Calculated properties

Task: estimate the HSE06 result for a germanium vacancy close to the interface between SiO₂ and Si₀.₅Ge₀.₅(001) strained to the Si lattice constant (2.1 Å into Si₀.₅Ge₀.₅ from interface no. 1, site having 2 Ge and 2 Si atoms as bonding partners) (remark: one site in one model; the defect moves or rebonds away from this site; the carrier is trapped on other atoms nearby; its rebonding leaves an atom further out short of a bond; this method missed its lab check).
Answer: isotropic Ge-73 hyperfine coupling constant of the atom with the largest spin density, charge state -1 -131.3 MHz

Q: What does PBEsol on r2SCAN geometries give for indium at the nitrogen position in orthorhombic MoN (space group Pnma, #62) (element-rich limits at μ_i = μ_i(pure element) or where a vacancy formation energy reaches zero, other compounds neglected) (remark: not checked against measurements; the perfect host can distort, which makes this less sure)?
A: The dissolution energy of In from bulk In (Mo-rich) is 7.96 eV and the dissolution energy of In from bulk In (N-rich) is 9.03 eV.

Q: What does r2SCAN+rVV10 give for a ferroelectric Pca2_1 Hf₀.₅Zr₀.₅O₂(001) film sandwiched between Mo(110) electrodes under short-circuit conditions (8 cation planes thick, ordered alloy, bcc Mo strained to fit the film, abrupt single-domain model, polarization counted from cubic fluorite, polarized from bottom to top, one added H atom between cation planes 6 and 7 from the bottom, one per 79 Å², neutral cell, planes counted from the interface the polarization points away from) (remark: not checked against measurements)?
A: The electronic density of states D(E_F) in cation layer 7 is 0.011 per eV per cation and the electronic density of states D(E_F) in cation layer 8 is 0.17 per eV per cation.

Q: What does r2SCAN+rVV10 give for the reaction Cl* + AlMe2* → AlMe2Cl (ligand's removal by a reducing agent's fragment; following AlMe2Cl → AlMe2* + Cl*; the grafted Al is bonded to four Ta of the surface) on adsorbate-free Ta(110) (periodic surface cell, 1.23 nm²) (remark: not checked against measurements; no saddle was found; the starting surface has a lower form)?
A: The reaction barrier is 3.29 eV.

Task: estimate the r2SCAN result for an O atom (neighbours Ga at 1.97 Å (which has 4 O), Zn at 1.98 Å (3 O), Zn at 1.99 Å (4 O), Zn at 2.09 Å (3 O); 2.62 Å from the defect) at an O vacancy holding one H (charge +1; as H on metal; the missing O was bonded to 1 Ga and 3 Zn; nearest metals Ga at 1.8 Å, Zn at 2.0 Å, Zn at 2.5 Å, Zn at 2.7 Å and Ga at 3.2 Å) in a-GaZnO (Ga:Zn = 1:5) (remark: not checked against measurements; a learned potential made the glass; without the cell's charged background, about 0.2 eV higher per unit of positive charge; with the core hole its sign may differ).
Answer: initial-state O 1s core-level binding energy shift relative to the O average in the defect-free film 0.89 eV and O 1s binding energy shift in the initial-state approximation, relative to the same atom without the defect 0.71 eV

Task: estimate the r2SCAN result for a pair made of vanadium at the silicon position and a hydrogen interstitial defect in 4H-SiC (space group P6₃mc, #186) (at the h site of Si, total magnetic moment 2 μ_B for q = 0 and 1 μ_B for q = -1, metastable configuration for q = 0) (remark: a lower electronic state was found; one vibration describes it poorly; such values missed their lab check).
Answer: S_HR in charge state 0, from the geometry of charge state -1 16, effective vibrational energy ħΩ of the charge 0 state along the 0/-1 configuration coordinate 83 meV and effective vibrational energy ħΩ of the charge -1 state along the 0/-1 configuration coordinate 92 meV

Task: estimate the TASK result for a near-interface Si vacancy in SiO₂/Si₀.₇₅Ge₀.₂₅(110) with the Si₀.₇₅Ge₀.₂₅ strained to match Si (interface 1, 8.7 Å into Si₀.₇₅Ge₀.₂₅, 4×Si coordination) (remark: one site in one model; one charge is only metastable; the defect moves or rebonds away from this site; a nearby site is lower; a lower state of another sort isn't counted; its rebonding leaves an atom further out short of a bond; not converged with the cell's size; the same calculation in HSE06 missed its lab check).
Answer: defect transition level (-2/-3) above E_V of Si₀.₇₅Ge₀.₂₅ 0.90 eV

Task: estimate the PBEsol ΔSCF on r2SCAN+rVV10 geometries result for a surface O atom (bonded to 2 Hf; level with the adsorbate-free surface's top heavy atom) beside intact adsorbed SiMe3Cl on bare monoclinic HfO2(001) (coverage 0.95 per nm²) (remark: its lab check passed, but had no case like this; the surface is metastable, as it has a lower form; at best metastable, as a reacted form is lower; a bond of the surface opens).
Answer: O 1s binding energy (referenced to the vacuum level of the adsorbate-free surface, calibrated to one measured line) 535.11 eV and ΔBE(O 1s) vs. the substrate peak -1.08 eV

Q: What does BEEF-vdW on rev-vdW-DF2 geometries give for an ordered monolayer of the thiol C18H38S (R-SH → RS* + ½ H2, R = octadecyl) on bare Co(0001) substrate (molecules packed at 4.76 per nm², 1 to a cell) (remark: not checked against measurements)?
A: The reaction energy per molecule relative to the uncoated surface and gas-phase molecules (negative = favorable) is -2.15 eV and the substrate workfunction (WF) before SAM deposition is 5.13 eV.

Task: estimate the B3LYP-D4/C-PCM result for Int-1 of aqueous hydrolysis of Si–N in the SiCN model cluster SiF₃–N(CH₃)₂, with H₃PO₄ as helper (3 further explicit waters, etchant at 1 mol/L, associative path; at this point: adduct).
Answer: d(Si–N) for the bond to the leaving group 1.941 Å, silicon–oxygen distance in the new bond 1.657 Å and ∠(new ligand–central atom–leaving group) 87 °

Q: What does dielectric-dependent r2SCAN hybrid on r2SCAN geometries give for hydrogen interstitial at the In-core Lomer edge dislocation in cubic InP (space group F4̄3m, #216) (Burgers vector 1/2⟨110⟩, line along ⟨110⟩, glide plane (001), core structure: 5/7 ring, one defect per 16.7 Å of line) (remark: the same calculation in r2SCAN missed its lab check in Si; includes the potential of a charged line, which depends on the cell; the crystal between the cell's cores is strongly sheared)?
A: The E_b to the dislocation (q = +1, E_b > 0 attractive) is 1.22 eV.

Task: estimate the binary-encounter-Bethe (BEB) theory on G0W0 levels//ωB97X-D3(BJ) result for gaseous tBuNH2 (name: tert-butylamine) (remark: not checked against measurements).
Answer: total EI cross section (10 eV) 0.0589 Å², total EI cross section (12 eV) 0.319 Å², total EI cross section (15 eV) 1.59 Å², total EI cross section (20 eV) 4.83 Å², total EI cross section (30 eV) 9.67 Å² and total EI cross section (50 eV) 13.7 Å²

Q: What does HSE06 on r2SCAN geometries give for an O atom (bonded to 3 In; 2.63 Å from the defect) at an O vacancy (charge 0; the missing O was bonded to 4 In; nearest metals In at 1.7 Å, In at 2.4 Å, In at 2.5 Å, In at 2.8 Å and Zn at 3.7 Å) in amorphous In-Zn oxide (In:Zn = 2:1) (remark: such values missed their lab check; a learned potential made the glass; includes a lasting rearrangement of the glass)?
A: The C_Q (e²qQ/h) of ¹⁷O is 5.18 MHz.

Task: estimate the r2SCAN+rVV10 result for the band of the umbrella of CH3 bonded to Si and W (mixed with the antisymmetric deformation of CH3 bonded to Si and W; 2 modes per cell) at the reacting site after the step SiMe3(NMe2) → SiMe3* + NMe2* on adsorbate-free W(110) (supercell cross-section 1.1 nm²) (remark: the product may have lower forms).
Answer: participation of the named motion in the band 74 %

Task: estimate the PBE0-D3(BJ)//ωB97X-D3(BJ) result for the gas-phase dissociative ionization e⁻ + WCl5(NEt2) → WCl4(NEt2) + Cl⁺ + 2 e⁻ (remark: not checked against measurements).
Answer: reaction threshold energy from thermochemistry at 0 K 15.18 eV

Task: estimate the r2SCAN result for tetragonal TaAl₃ (space group I4/mmm, #139) (D022 lattice held at a constant hydrostatic tension of 2 GPa and strained in tension along [001], other stresses relaxed, stress and strain counted from the hydrostatically loaded state).
Answer: Ta-Al bond length (most elongated bond of this type) under a tensile strain of 0% 2.875 Å, Ta-Al bond length (most elongated bond of this type) under a tensile strain of 1% 2.889 Å, Ta-Al bond length (most elongated bond of this type) under a tensile strain of 2.5% 2.910 Å, Ta-Al bond length (most elongated bond of this type) under a tensile strain of 5% 2.947 Å, Ta-Al bond length (most elongated bond of this type) under a tensile strain of 7.5% 2.985 Å and Ta-Al bond length (most elongated bond of this type) under a tensile strain of 10% 3.024 Å

Task: estimate the DD-r2SCAN result for tin at the aluminum position in rhombohedral LaAlO₃ (minimum-energy configuration at every charge state) (remark: rough, as the host's stress is far from linear; not checked against measurements).
Answer: defect relaxation volume in charge state +1 at E_F = E_VBM 13.2 Å³, V_rel (q = +1, E_F = CBM) 11.8 Å³, strain derivative of the defect formation energy, dE_f/dε, for biaxial tension in the (001) plane, q = +1, E_F at the VBM -293 meV/% and strain coefficient of the formation energy for uniaxial stress along [100], tension positive, charge state q = +1, E_F = VBM -69 meV/%

Task: estimate the HSE06 (relaxed in HSE06) result for F_O in amorphous In-Ga-Zn-O (In:Ga:Zn = 4:1:1) (site: O, original coordination: 4 In (2.05, 2.18, 2.26, 2.46 Å)) (remark: a learned potential made the glass; not checked against measurements; one site in one model).
Answer: energy of the oxygen vacancy filling reaction with half a molecule of F₂ (defect charge +2 unfilled and +1 filled, Fermi level at the conduction band minimum, negative if favoured) -3.57 eV

Task: estimate the RPBE on rescaled r2SCAN geometries result for sulfur trapped by the silicon vacancy in cubic CoSi (space group P2₁3, #198) (S coordinated by 7 Co and 6 Si, vacancy formation energy included, S from H₂S releasing H₂, removed Si referenced to elemental Si) (remark: not checked against measurements).
Answer: solution energy without ZPE correction 2.61 eV and heat of solution with the ZPE correction calculated in r2SCAN 2.53 eV

Q: What does r2SCAN on r2SCAN+rVV10 geometries give for a C atom (bonded to 2 C and 2 Co) of intact adsorbed dicobalt hexacarbonyl tert-butylacetylene on Ir(111) with a quarter monolayer of O adsorbed at fcc hollows in a (2×2) pattern (adsorbate coverage of 0.98 per nm²) (remark: at best metastable, as a reacted form is lower)?
A: The ground-state Bader charge of C is -0.14 e.

Q: What does PBEsol on r2SCAN geometries give for a single Ni interstitial in H-free a-SiOC containing 9% C (charge q = +1, E_F − E_VBM = E_g/2, mean of the per-cell minimum-energy sites) (remark: not checked against measurements; the glass is a bond-switching model)?
A: The E_sol (ref. bulk Ni) is 2.86 eV and the dissolution energy with respect to a free Ni atom is -2.60 eV.

Q: What does r2SCAN+rVV10 give for the reaction Si-O + HBr → Si-Br + H-O of one molecule with one Si-O bond in Hf₂Si₂O₅N₂ glass (initial structure without the molecule, one site selected for a low TS, d(Si–O) = 1.64 Å, ∠Si–O–Si = 135°, neighbors: 4 O (attacked Si), 2 Si (leaving O)) (remark: a learned potential made the glass)?
A: The Bader charge on the attacked Si atom is 3.26 e and the net atomic charge of the leaving O from Bader analysis is -1.64 e.

Task: estimate the rev-vdW-DF2 result for the band of the antisymmetric C-H stretch of CH3 bonded to three Mo (the higher in wavenumber of 2 such; one mode per cell) at the reacting site before the step Me* + H* → CH4 (earlier: CH4 dissociates at a bond to H) on adsorbate-free Mo(110) (supercell cross-section 1.1 nm²) (remark: not checked against measurements).
Answer: infrared intensity per cell for polarization perpendicular to the surface 0.2 km/mol

Task: estimate the r2SCAN result for an O atom (bonded to 3 Ga and 1 Zn; to 2 Ga and 1 Zn without the defect; 3.28 Å from the defect) at an O vacancy (charge 0; the missing O was bonded to 2 Ga and 1 Zn; nearest metals Ga at 1.5 Å, Ga at 1.7 Å, Ga at 3.5 Å, Ga at 3.6 Å and Zn at 3.6 Å) in amorphous Ga-Zn oxide (Ga:Zn = 1:1) (remark: not checked against measurements; a learned potential made the glass; includes a lasting rearrangement of the glass; with the core hole its sign may differ).
Answer: initial-state O 1s core-level binding energy shift relative to the O average in the defect-free film 0.87 eV and O 1s binding energy shift in the initial-state approximation, relative to the same atom without the defect 0.33 eV

Q: What does r2SCAN on HSE06 geometries give for Rh on Si's site in β-Si3N4 (space group P63/m) (charge -1, spin 1, about C1 symmetry, nucleus: Si with 4 N at 1.68 to 1.77 Å, 2.85 Å from the atom with the most spin) (remark: the isotropic part lacks core polarization)?
A: The isotropic hyperfine constant a(²⁹Si) is 4.54 MHz and the axial spin-dipolar term b of the ²⁹Si A-tensor (A∥ = a_iso + 2b) is -0.76 MHz.

Task: estimate the LAK on r2SCAN geometries result for an O atom (bonded to 2 In and 1 Ga; 3.10 Å from the defect) at an O vacancy (charge +2; the missing O was bonded to 1 In, 1 Ga and 1 Zn; nearest metals In at 2.3 Å, Zn at 2.7 Å, Zn at 2.7 Å, Ga at 3.2 Å and Ga at 3.4 Å) in amorphous In-Ga-Zn oxide (In:Ga:Zn = 4:2:3) (remark: such values missed their lab check; a learned potential made the glass; includes a lasting rearrangement of the glass).
Answer: C_Q (e²qQ/h) of ¹⁷O 4.63 MHz

Q: What does LAK on r2SCAN geometries give for an In atom (bonded to 5 O; to 6 O without the defect; 2.57 Å from the defect) at an O vacancy (charge 0; the missing O was bonded to 4 In; nearest metals In at 1.5 Å, In at 1.9 Å, In at 2.4 Å, In at 2.6 Å and In at 3.7 Å) in non-crystalline In–Ga–Zn oxide with [In]:[Ga]:[Zn] = 10:1:1 (remark: such values missed their lab check, which had only other elements; a learned potential made the glass; includes a lasting rearrangement of the glass)?
A: The ¹¹⁵In C_Q is -297 MHz.

Task: estimate the r2SCAN result for Y on Ge's site in α-quartz GeO2 (space group P3121) (net spin 1 μB at charge +2 and 2 μB at charge +1) (remark: it has rearranged away from the named sites; the same atoms are lower as another defect; the spin is unsure; may be a broken-symmetry spin state; one charge would lose its carrier to a band).
Answer: mass-weighted atomic displacement between the relaxed +2 and +1 charge states 8.69 amu^½ Å and largest atom displacement on changing charge state, +2/+1 0.48 Å

Q: What does RPBE on rescaled r2SCAN geometries give for an unsupported (0001) film with a thickness of 1.09 nm, made of hexagonal TaSi₂ (space group P6₂22, #180) (5-layer slab) (remark: this method missed its lab check on elements' work functions)?
A: The electron work function is 4.09 eV.

Q: What does r2SCAN on r2SCAN+rVV10 geometries give for an O atom (in a molecule with no bond to the surface; bonded to H and C; accepting an H bond from O, donating an H bond to O; one of 2 alike) of intact adsorbed ethylene glycol on α-cristobalite SiO2(101) with 4.9 single silanols per nm² (coverage 0.61 per nm²)?
A: The ground-state Bader charge of O is -1.23 e, the Bader charge of O with the core hole (hole charge included) is -0.73 e, the Bader electron gain ΔN of the adsorbate in response to core ionization (overestimates the transferred charge) is 0.11 and the spread of initial-state O 1s binding-energy shifts over like sites (maximum minus minimum) is 0.10 eV.

Task: estimate the LAK on r2SCAN geometries result for an In atom (bonded to 5 O and 1 H; to 5 O without the defect; 2.20 Å from the defect) at an O vacancy with one H 3.6 Å away (charge -1; as H on metal; the missing O was bonded to 1 In, 2 Ga and 1 Zn; the metals nearest to the vacant site are Ga at 1.3 Å, In at 1.7 Å, Zn at 2.7 Å, Ga at 3.1 Å and Zn at 3.3 Å) in non-crystalline In–Ga–Zn oxide with [In]:[Ga]:[Zn] = 2:1:3 (remark: such values missed their lab check, which had only other elements; a learned potential made the glass; metals trap two of the electrons, and in HSE06 such forms are almost never as stable as charge +1).
Answer: ¹¹⁵In C_Q 165 MHz

Task: estimate the PBEsol ΔSCF on r2SCAN+rVV10 geometries result for a Ti atom (in Cl3Ti; bonded to 3 Cl, and to 3 O of the surface) of reacted TiCl4 (split into Cl3Ti (on In and O) and Cl (on In)) on bare bixbyite In2O3(111) (coverage 0.56 per nm²) (remark: not checked against measurements; other products may be lower; less sure, as electrons probably drifted into a level that the hole pulls down; less sure for a transition metal in a compound).
Answer: ΔBE(Ti 2p3/2) vs. gas-phase TiCl₄ (reference Ti bonded to 4 Cl) -1.93 eV